Formula & Space group & Method & Mean distance between the silver site and the 8 closest atoms [Å] \\
\hline
Ag$_2$AuIn$_4$ & C2/m & DFT-PBEsol & 2.845 \\